Computed values

ScAl3C3 in P63/mmc | the study of doping limits (r2SCAN, against HSE06's band edges) | p-type doping limit above the valence-band top -0.23 eV | n-type doping limit below the conduction-band bottom -0.94 eV